Simulation summary

compound, space group, case, method, computed band-gap energy [eV]
Si4C3Ge, Cm, +1.2% shear strain between [100] and [010], PBE, 0.00
ordered Ga0.75Al0.25Bi, R3m, -, PBE, 0.00